Within transition-state theory on rev-vdW-DF2//r2SCAN+rVV10, MoF6 adsorbed on a full inhibitor layer of butylphosphonic acid (bound by BuPO3H2 → PC4H10O3* + ½ H2; 5.4 per nm²) on bare (110) face of tungsten (lateral cell area 1.48 nm², under 10 Pa of gas) (remark: not checked against measurements; each molecule is taken to wait as the bound ion; the adsorbed precursor is ionized, so this holds only at about one per cell; with estimated vibrations) is found to have a log₁₀ of the equilibrium fractional surface coverage of the undissociated molecule at 400 °C, reactions excluded of -0.1.

Within transition-state theory on HSE06-D3(BJ)//r2SCAN+rVV10, tricarbonyl(trimethylenemethane)ruthenium adsorbed on a full inhibitor layer of ethanol (bound by EtOH + OH* → C2H5O* + H2O; 3.4 per nm²), less one molecule per cell, on a-MoO3 with 4.1 OH/nm² (Mo native oxide model) (lateral cell area 1.46 nm², under 10 Pa of gas) (remark: not checked against measurements; one patch of a glass that a learned potential made; with estimated vibrations) is found to have a log₁₀ of the equilibrium fractional surface coverage of the undissociated molecule at 250 °C, reactions excluded of -6.9.

Within transition-state theory on rev-vdW-DF2//r2SCAN+rVV10, MoCl5 adsorbed on a full inhibitor layer of 1-hexene (bound by BuCHCH2 → BuCHCH2*; 3.3 per nm²), less one molecule per cell, on bare (110) face of molybdenum (lateral cell area 1.54 nm², under 10 Pa of gas) (remark: not checked against measurements; the inhibitors move aside, over an unknown barrier; with estimated vibrations) is found to have a log₁₀ of the equilibrium fractional surface coverage of the undissociated molecule at 400 °C, reactions excluded of 0.0.

Within transition-state theory on r2SCAN+rVV10, bis(1-dimethylamino-2-propoxo)copper adsorbed on pristine TiN(100) (lateral cell area 1.78 nm², under 10 Pa of gas) (remark: not checked against measurements; the adsorbed molecule has a nearly broken bond) is found to have a log₁₀ of the equilibrium fractional surface coverage of the undissociated molecule at 250 °C, reactions excluded of 0.0.

H2 adsorbed on hydroxylated monoclinic ZrO2(-111), with 4.5 bridging OH per nm², carrying the product of O-H* + RuCpEt(CO)2 → O-RuEt(CO)2* + CpH (1.33 nm² cell, gas at 10 Pa) was studied in transition-state theory on HSE06-D3(BJ)//r2SCAN+rVV10 (remark: not checked against measurements; the reference surface relaxed to a lower form), where its log₁₀ of the equilibrium fractional surface coverage of the undissociated molecule at 250 °C, reactions excluded equals -7.2.

Within transition-state theory on ωB97M-V//r2SCAN+rVV10, diethylzinc adsorbed on amorphous HfO2 with 6.7 OH per nm² (1.19 nm² cell, gas at 10 Pa) (remark: not checked against measurements; one patch of a glass that a learned potential made) is found to have a log₁₀ of the equilibrium fractional surface coverage of the undissociated molecule at 250 °C, reactions excluded of -3.2.

Within transition-state theory on optB88-vdW//r2SCAN+rVV10, MoF6 adsorbed on H-terminated Si0.5Ge0.5(100)-(2×1) (one H per dimer atom) (lateral cell area 1.22 nm², under 10 Pa of gas) (remark: not checked against measurements; an electron probably moves on adsorption; one random arrangement of the alloy) is found to have a log₁₀ of the equilibrium fractional surface coverage of the undissociated molecule at 250 °C, reactions excluded of -4.2.

(1,3-cyclohexadiene)(methylcyclopentadienyl)iridium adsorbed on bare (111) face of copper (lateral cell area 0.88 nm², under 10 Pa of gas) was studied in transition-state theory on r2SCAN+rVV10, where its log₁₀ of the equilibrium fractional surface coverage of the undissociated molecule at 250 °C, reactions excluded equals -5.2.

Within transition-state theory on optB88-vdW//r2SCAN+rVV10, bis(acetylacetonato)dioxomolybdenum adsorbed on a full inhibitor layer of aniline (bound by aniline + OH* → C6H6N* + H2O; 4.5 per nm²) on a-Al2O3 with a surface OH coverage of 7.2 per nm² (lateral cell area 1.11 nm², under 10 Pa of gas) (remark: not checked against measurements; crowded by its periodic images; one patch of a glass that a learned potential made; the slab has a lower form; with estimated vibrations) is found to have a log₁₀ of the equilibrium fractional surface coverage of the undissociated molecule at 250 °C, reactions excluded of -5.3.

HfCl4 adsorbed on a full inhibitor layer of phenol (bound by phenol → C6H5O* + H*; 1.7 per nm²), less one molecule per cell, on amorphous Si3N4 with 4.3 NH2 and 4.3 NH per nm² (1.16 nm² cell, gas at 10 Pa) was studied in transition-state theory on r2SCAN+rVV10 (remark: not checked against measurements; one patch of a glass that a learned potential made; the slab has a lower form; with estimated vibrations), where its log₁₀ of the equilibrium fractional surface coverage of the undissociated molecule at 250 °C, reactions excluded equals 0.0.

Within transition-state theory on rev-vdW-DF2//r2SCAN+rVV10, dicobalt hexacarbonyl tert-butylacetylene adsorbed on a full inhibitor layer of (dimethylamino)trimethylsilane (bound by SiMe3(NMe2) → SiC5H14N* + ½ H2; 1.9 per nm²) on bare Ru(0001) (1.57 nm² cell, gas at 10 Pa) (remark: not checked against measurements; it binds more strongly between the inhibitors; with estimated vibrations) is found to have a log₁₀ of the equilibrium fractional surface coverage of the undissociated molecule at 250 °C, reactions excluded of -10.7.

HfCl4 adsorbed on a full inhibitor layer of trimethoxy(propyl)silane (bound by Si(nPr)(OMe)3 → SiC6H15O3* + ½ H2; 1.4 per nm²), less one molecule per cell, on bare (0001) face of cobalt (lateral cell area 1.47 nm², under 10 Pa of gas) was studied in transition-state theory on r2SCAN+rVV10 (remark: not checked against measurements; the inhibitors move aside, over an unknown barrier; with estimated vibrations), where its log₁₀ of the equilibrium fractional surface coverage of the undissociated molecule at 250 °C, reactions excluded equals 0.0.

HfCl4 adsorbed on H-terminated Si(110) (one H per top-layer Si atom) (lateral cell area 1.25 nm², under 10 Pa of gas) was studied in transition-state theory on HSE06-D3(BJ)//r2SCAN+rVV10 (remark: not checked against measurements), where its log₁₀ of the equilibrium fractional surface coverage of the undissociated molecule at 250 °C, reactions excluded equals -7.9.

Bis(ethylcyclopentadienyl)ruthenium adsorbed on a full inhibitor layer of phenylphosphonic acid (bound by PhPO3H2 + OH* → PC6H6O3* + H2O; 3.4 per nm²), less one molecule per cell, on a-SiO2 with a surface OH coverage of 4.1 per nm² (lateral cell area 1.45 nm², under 10 Pa of gas) was studied in transition-state theory on rev-vdW-DF2//r2SCAN+rVV10 (remark: not checked against measurements; one patch of a glass that a learned potential made; the slab has a lower form; with estimated vibrations), where its log₁₀ of the equilibrium fractional surface coverage of the undissociated molecule at 250 °C, reactions excluded equals -9.0.

Within transition-state theory on r2SCAN+rVV10, H2 adsorbed on wurtzite CoO(0001) with 5.7 bridging OH per nm² (a model of cobalt's native oxide), carrying the product of MoOF4 → MoOF3* + F* (lateral cell area 1.40 nm², under 10 Pa of gas) (remark: not checked against measurements; the precursor's own reaction is doubtful) is found to have a log₁₀ of the equilibrium fractional surface coverage of the undissociated molecule at 250 °C, reactions excluded of -7.6.

Tetrakis(dimethylamido)hafnium adsorbed on a full inhibitor layer of aniline (bound by aniline → C6H6N* + ½ H2; 3.9 per nm²), less one molecule per cell, on bare cubic TaN(100), distorted (lateral cell area 1.54 nm², under 10 Pa of gas) was studied in transition-state theory on optB88-vdW//r2SCAN+rVV10 (remark: not checked against measurements; its electronic state is in doubt; the ideal slab's distortion is peculiar to this cell; with estimated vibrations), where its log₁₀ of the equilibrium fractional surface coverage of the undissociated molecule at 250 °C, reactions excluded equals -4.0.